First-principles data

At the DFT (PBEsol) level, a neutral Pt-on-Se antisite (site 2 of 2) in Pt4TeS3Se4 (P3) (36-atom cell) shows a mean outward shift of the defect site's first shell of neighbours of -0.069 Å and a largest shift of a host atom of 0.183 Å. According to DFT (PBE), a neutral As monovacancy (V_As) (site 3 of 7) in GaAl6As7 (Cm, no. 8) (42-atom host supercell) has a mean outward shift of the defect site's first shell of neighbours of -0.220 Å and a largest shift of a host atom of 0.664 Å. According to DFT (PBE), neutral antisite Sr on the Cu sublattice (Sr_Cu) in distrontium copper trioxide (Immm, no. 71) (30-atom host supercell) has a mean outward shift of the defect site's first shell of neighbours of 0.195 Å and a largest shift of a host atom of 0.254 Å. According to DFT (PBEsol), neutral antisite Pb on the Te sublattice (Pb_Te) in PbSnTe2 (R-3m, no. 166) (28-atom host supercell) has a mean outward shift of the defect site's first shell of neighbours of -0.043 Å and a largest shift of a host atom of 0.076 Å. At the DFT (PBEsol) level, a neutral S-on-Se antisite (site 1 of 2) in Zn3SSe2 (P3m1) (24-atom cell) shows a mean outward shift of the defect site's first shell of neighbours of -0.081 Å and a largest shift of a host atom of 0.107 Å. At the PBE+D3(BJ) level, a neutral Se monovacancy (V_Se) (site 5 of 7) in TiPt3SSe7 (P3m1, no. 156) (36-atom host supercell) shows a mean outward shift of the defect site's first shell of neighbours of 0.374 Å and a largest shift of a host atom of 0.397 Å. According to DFT (PBEsol), a neutral Al monovacancy (V_Al) in Al3InN4 (P-43m, no. 215) (32-atom host supercell) has a mean outward shift of the defect site's first shell of neighbours of 0.307 Å and a largest shift of a host atom of 0.317 Å. According to DFT (PBEsol), neutral antisite Ni on the Cu sublattice (Ni_Cu) in L11 NiCu (32-atom host supercell) has a mean outward shift of the defect site's first shell of neighbours of -0.010 Å and a largest shift of a host atom of 0.017 Å. According to DFT (PBEsol), a neutral Sc monovacancy (V_Sc) (site 1 of 2) in LaYSc2O6 (R3, no. 146) (30-atom host supercell) has a mean outward shift of the defect site's first shell of neighbours of 0.246 Å and a largest shift of a host atom of 1.658 Å. According to DFT (PBE), a neutral O vacancy (site 1 of 2) in Sc2InAlO6 (R3) (40-atom cell) has a mean outward shift of the defect site's first shell of neighbours of -0.022 Å and a largest shift of a host atom of 0.506 Å. At the DFT (PBEsol) level, a neutral La monovacancy (V_La) (12-fold site) in La8Te (P-62m, no. 189) (27-atom host supercell) shows a mean outward shift of the defect site's first shell of neighbours of -0.067 Å and a largest shift of a host atom of 0.233 Å. At the r2SCAN meta-GGA level, a neutral In-on-Ga antisite in InGaZnO4 (Imma) (28-atom cell) shows a mean outward shift of the defect site's first shell of neighbours of 0.128 Å and a largest shift of a host atom of 0.165 Å. At the r2SCAN meta-GGA level, a neutral Sc monovacancy (V_Sc) (site 2 of 3) in Sc5Al3N8 (C2/m, no. 12) (32-atom host supercell) shows a mean outward shift of the defect site's first shell of neighbours of 0.122 Å and a largest shift of a host atom of 0.148 Å. At the DFT (PBEsol) level, a neutral W vacancy in WMoO6 (P4mm) (32-atom cell) shows a mean outward shift of the defect site's first shell of neighbours of -0.397 Å and a largest shift of a host atom of 1.671 Å. According to DFT (PBEsol), a neutral N monovacancy (V_N) (site 5 of 8) in GeSi2N4 (Pm, no. 6) (28-atom host supercell) has a mean outward shift of the defect site's first shell of neighbours of -0.068 Å and a largest shift of a host atom of 0.212 Å. At the DFT (PBEsol) level, a neutral Ge monovacancy (V_Ge) (site 5 of 6) in SnSi5Ge6 (P3m1, no. 156) (36-atom host supercell) shows a mean outward shift of the defect site's first shell of neighbours of -0.415 Å and a largest shift of a host atom of 0.831 Å. According to r2SCAN meta-GGA, neutral antisite Ge on the Si sublattice (Ge_Si) in Ru4Ge3Si (R3, no. 146) (32-atom host supercell) has a mean outward shift of the defect site's first shell of neighbours of 0.044 Å and a largest shift of a host atom of 0.060 Å. At the DFT (PBEsol) level, neutral antisite W on the Si sublattice (W_Si) in tetragonal tungsten silicide (I4/mmm, no. 139) (27-atom supercell at -1.2% (001) epitaxial strain) shows a mean outward shift of the defect site's first shell of neighbours of 0.020 Å and a largest shift of a host atom of 0.048 Å. At the DFT (PBEsol) level, neutral antisite P on the In sublattice (P_In) (next to 3 P and 1 Sb) in In2PSb (R3m, no. 160) (28-atom host supercell) shows a mean outward shift of the defect site's first shell of neighbours of -0.117 Å and a largest shift of a host atom of 0.245 Å. At the DFT (PBEsol) level, neutral antisite Zn on the Sb sublattice (Zn_Sb) (site 3 of 4) in Fe2ZnHgSb4 (P-3m1, no. 164) (48-atom host supercell) shows a mean outward shift of the defect site's first shell of neighbours of -0.079 Å and a largest shift of a host atom of 0.178 Å. According to DFT (PBE), neutral antisite Cd on the Mg sublattice (Cd_Mg) (site 1 of 3) in Mg3CdZn2O6 (P3m1, no. 156) (36-atom host supercell) has a mean outward shift of the defect site's first shell of neighbours of 0.198 Å and a largest shift of a host atom of 0.205 Å. According to PBE+D3(BJ), a neutral S monovacancy (V_S) (next to 2 Pt and 1 Sn) in SnPtS4 (P2/m, no. 10) (24-atom supercell, -2.25% in-plane biaxial strain, (001)-oriented (hexagonal parent {10-10})) has a mean outward shift of the defect site's first shell of neighbours of 0.053 Å and a largest shift of a host atom of 0.219 Å. According to DFT (PBE), a neutral Cd monovacancy (V_Cd) (site 4 of 7) in Cd7S5Se2 (R3m, no. 160) (42-atom host supercell) has a mean outward shift of the defect site's first shell of neighbours of -0.014 Å and a largest shift of a host atom of 0.111 Å. At the r²SCAN+D3(BJ) level, a neutral Se monovacancy (V_Se) in SnGeS2Se2 (C2/m, no. 12) (36-atom host supercell) shows a mean outward shift of the defect site's first shell of neighbours of 0.242 Å and a largest shift of a host atom of 0.348 Å.